Simulation summary

When a neutral Ga vacancy (site 3 of 4) in Ga<sub>4</sub>Al<sub>2</sub>BP<sub>7</sub> in R3m (56-site supercell) is calculated with SOGGA, the largest spin moment on one atom is 0.192 μB.
When FeSb<sub>2</sub>Se<sub>4</sub> in P-1 is calculated with HSE06 (remark: not the ground state), the largest spin moment on one atom is 3.508 μB.
We ran r2SCAN+rVV10 on a neutral O interstitial defect in NaFeAlH<sub>6</sub> in P312 (72-site supercell) (remark: doubtful: the cell's symmetry or starting geometry may have kept it from a lower structure) and found that its largest spin moment on one atom is 0.293 μB.
When NdTlMo<sub>2</sub>O<sub>8</sub> in P4/nnc is calculated with r²SCAN, the largest spin moment on one atom is 2.926 μB.